Calculated properties

Within r2SCAN meta-GGA, Sn$_{3}$Ge [No. 115] ((001) biaxial strain, ε$_{∥}$ = -1.6%) is found to have a density of electronic states g(E) within roughly 0.4 eV on either side of the Fermi level of 0.071 states/eV per atom.